Simulation summary

Q: What does SevenNet-l3i5 (machine-learned potential) give for SrAl2TiO6 (R32)?
A: The ΔHf is -2.79 eV per atom.

Task: estimate the PBEsol result for As2NbSb2Zr3 (P-6m2).
Answer: ΔHf -0.87 eV per atom

Q: What does optB88-vdW give for Nb2O8Pb3 (R-3m) (remark: doubtful: it includes the strain energy of another functional's geometry)?
A: The ΔHf is -2.19 eV per atom.

Task: estimate the AM05 result for Fe5NiSi2 (P-4m2).
Answer: ΔHf -0.40 eV per atom

Task: estimate the PBEsol result for Ti2Ir3Ru3 (P-3m1).
Answer: ΔHf -0.44 eV per atom

Task: estimate the r2SCAN result for Sn2Ti5Zn (I4/mmm).
Answer: ΔHf -0.15 eV per atom

Q: What does rev-vdW-DF2 give for Br3CdH3S (P1)?
A: The ΔHf is -0.55 eV per atom.

Q: What does r2SCAN+rVV10 give for CdMgSeTe (R3m)?
A: The ΔHf is -0.92 eV per atom.